First-principles data

gaseous AlF(OCH3)2 | r2SCAN+rVV10 | dimerization energy per dimer, negative if bound -3.08 eV
gaseous InF2Cl | ωB97M-V//r2SCAN+rVV10 (remark: only r2SCAN+rVV10 has a lab check's verdict) | dimerization energy per dimer, negative if bound -2.10 eV
gaseous GaF2I | HSE06-D3(BJ)//r2SCAN+rVV10 (remark: only r2SCAN+rVV10 has a lab check's verdict) | dimerization energy per dimer, negative if bound -1.61 eV